First-principles data

We ran SevenNet-0 (machine-learned potential) on MgY₃C (space group Pm-3m, #221) (ε_[110] = +3%, uniaxial) and found that its lowest optical phonon at the zone centre (negative if imaginary) is 94.52 cm⁻¹.
We ran rev-vdW-DF2 on NbZr₂TiN₄ (space group Pmm2, #25) and found that its volume is 11.0 Å³ per atom.